Calculated properties

Q: What does optB86b-vdW on r2SCAN geometries give for lithium substituting for platinum in PtAl₂ (Fm-3m, no. 225) (element-rich limits at μi = μi(pure element) or where a vacancy formation energy reaches zero, other compounds neglected) (remark: not checked against measurements)?
A: The solution energy (Pt-rich, Li from bulk Li) is 3.38 eV and the solution energy (Al-rich, Li from bulk Li) is 0.73 eV.

Q: What does r²SCAN give for iron substituting for silicon in RhSi (Pnma, no. 62) (remark: not checked against measurements)?
A: The solution energy (against bulk Fe and bulk Si) is 2.57 eV.

Task: estimate the PBEsol on rescaled r2SCAN geometries result for the bound N–vacancy pair, with the vacancy on the Ir site, in IrO₂ (P4₂/mnm, no. 136) (N (1 O neighbours), off-lattice host O, energy incl. vacancy formation, N delivered from NH₃ with H₂ released, μ_Ir = pure Ir) (remark: not checked against measurements).
Answer: solution energy (without zero-point energy) 5.27 eV and solution energy (with zero-point energy from r2SCAN) 4.92 eV

Task: estimate the r²SCAN result for a platinum interstitial defect in NbC (Fm-3m, no. 225) (remark: not checked against measurements; it pushes an atom of C off its site).
Answer: solution energy (against bulk Pt) 7.26 eV

Task: estimate the optB86b-vdW on r2SCAN geometries result for a substitutional vanadium dopant in Os (P6₃/mmc, no. 194) (remark: not checked against measurements).
Answer: solution energy (against bulk V) -0.86 eV

Q: What does optB86b-vdW on r2SCAN geometries give for silver substituting for ruthenium in Ru₂Al₃ (I4/mmm, no. 139) (element-rich limits at μi = μi(pure element) or where a vacancy formation energy reaches zero, other compounds neglected) (remark: not checked against measurements)?
A: The solution energy (Ru-rich, Ag from bulk Ag) is 1.41 eV and the solution energy (Al-rich, Ag from bulk Ag) is -0.27 eV.

Task: estimate the RPBE on rescaled r2SCAN geometries result for C trapped at a vacancy in Hf (P63/mmc) (C next to 6 Hf, including the vacancy's formation, C taken from CH4 with release of H2) (remark: not checked against measurements; a site further from the vacancy may bind it more).
Answer: solution energy (without zero-point energy) 1.87 eV and solution energy (with zero-point energy from r2SCAN) 1.33 eV

Q: What does r²SCAN give for Ge on N's site in HfN (Fm-3m) (rich limits set by the pure elements or spontaneous vacancies, ignoring other compounds) (remark: not checked against measurements)?
A: The solution energy (Hf-rich, Ge from bulk Ge) is 3.01 eV and the solution energy (N-rich, Ge from bulk Ge) is 3.90 eV.

Q: What does RPBE on r2SCAN geometries give for beryllium substituting for aluminum in Mo₃Al (Pm-3n, no. 223) (remark: not checked against measurements)?
A: The solution energy (against bulk Be and bulk Al) is 0.81 eV.

Q: What does r2SCAN+rVV10 on rescaled r2SCAN geometries give for an argon interstitial defect in Pt (Fm-3m, no. 225) (most stable, Ar replaces an Pt atom and kicks it out, 13 Pt around Ar, host Pt displaced off lattice sites, Ar chemical potential from the Ar gas phase) (remark: not checked against measurements; run without spin, though r2SCAN would give the crystal moments; the small cell strains the interstitial, raising its energy)?
A: The solution energy (without zero-point energy) is 10.71 eV and the solution energy (with zero-point energy from r2SCAN) is 10.76 eV.

Task: estimate the r²SCAN result for Bi on Zr's site in ZrN (Fm-3m) (remark: not checked against measurements).
Answer: solution energy (against bulk Bi and bulk Zr) 7.67 eV

Q: What does PBEsol on r2SCAN geometries give for potassium substituting for titanium in TiN (Fm-3m, no. 225) (remark: not checked against measurements)?
A: The solution energy (against bulk K and bulk Ti) is 7.13 eV.

Q: What does DD-PBE0 on r2SCAN geometries give for an Ca atom inserted into amorphous Zn₂SiO₄ (charge state q = 0, lowest-energy site per supercell, averaged over supercells) (remark: not checked against measurements; a learned potential made the glass; the glass settled further in some cells)?
A: The solution energy (against a free Ca atom) is -4.32 eV.

Task: estimate the optB86b-vdW on r2SCAN geometries result for gallium substituting for aluminum in NbAl₃ (I4/mmm, no. 139) (most stable of the symmetry-inequivalent sites, chemical-potential limits from the pure elements or the onset of spontaneous vacancies, other compounds neglected) (remark: not checked against measurements).
Answer: solution energy (Nb-rich, Ga from bulk Ga) -0.49 eV and solution energy (Al-rich, Ga from bulk Ga) 0.07 eV

Task: estimate the optB86b-vdW on r2SCAN geometries result for rhodium substituting for carbon in TaC (Fm-3m, no. 225) (element-rich limits at μi = μi(pure element) or where a vacancy formation energy reaches zero, other compounds neglected) (remark: not checked against measurements).
Answer: solution energy (Ta-rich, Rh from bulk Rh) 3.43 eV and solution energy (C-rich, Rh from bulk Rh) 4.03 eV

Task: estimate the optB86b-vdW on r2SCAN geometries result for lanthanum substituting for silicon in MoSi₂ (I4/mmm, no. 139) (element-rich limits at μi = μi(pure element) or where a vacancy formation energy reaches zero, other compounds neglected) (remark: not checked against measurements; may not be converged with the cell's size).
Answer: solution energy (Mo-rich, La from bulk La) 3.68 eV and solution energy (Si-rich, La from bulk La) 4.37 eV

Task: estimate the r²SCAN result for the bound N–vacancy pair, with the vacancy on the V site, in V₂AlC (P6₃/mmc, no. 194) (N with 3 Al and 2 V neighbors, incl. vacancy formation, μ_N from NH₃ with H₂ released, μ_V from pure V) (remark: not checked against measurements).
Answer: solution energy (without zero-point energy) 3.86 eV and solution energy (with zero-point energy) 3.44 eV

Task: estimate the optB86b-vdW on r2SCAN geometries result for zirconium substituting for silicon in Pd₂Si (P-62m, no. 189) (most stable of the symmetry-inequivalent sites, chemical-potential limits from the pure elements or the onset of spontaneous vacancies, other compounds neglected) (remark: not checked against measurements).
Answer: solution energy (Pd-rich, Zr from bulk Zr) -1.52 eV and solution energy (Si-rich, Zr from bulk Zr) 0.50 eV

Task: estimate the optB86b-vdW on r2SCAN geometries result for a sodium interstitial defect in TaN (P-6m2, no. 187) (remark: not checked against measurements; a structure wasn't relaxed in its final electronic state).
Answer: solution energy (against bulk Na) 10.81 eV

Task: estimate the r²SCAN result for an interstitial Cr atom in amorphous hydrogenated silicon carbonitride, a-SiCN:H, containing 39 at.% H (net charge +3, Fermi energy at midgap, cell average over ground-state sites) (remark: not checked against measurements; the glass is a bond-switching model; the glass settled further in some cells).
Answer: solution energy (against bulk Cr) 6.15 eV and solution energy (against a free Cr atom) 2.66 eV

Q: What does optB86b-vdW on r2SCAN geometries give for a cadmium interstitial defect in Ti₂AlC (P6₃/mmc, no. 194) (remark: not checked against measurements; it pushes an atom of Al off its site)?
A: The solution energy (against bulk Cd) is 1.50 eV.

Task: estimate the r²SCAN result for vacancy-trapped nitrogen in Ta (Im-3m, no. 229) (N neighboring 6 Ta, incl. vacancy formation, μ_N from N₂(g)) (remark: not checked against measurements).
Answer: solution energy (without zero-point energy) -0.18 eV and solution energy (with zero-point energy) -0.16 eV

Task: estimate the PBEsol on r2SCAN geometries result for scandium substituting for silicon in TiSi₂ (Cmcm, no. 63) (energetically preferred site among the inequivalent ones) (remark: not checked against measurements).
Answer: solution energy (against bulk Sc and bulk Si) 0.82 eV

Task: estimate the RPBE on r2SCAN geometries result for gold substituting for carbon in ZrC (Fm-3m, no. 225) (remark: not checked against measurements).
Answer: solution energy (against bulk Au and diamond) 3.63 eV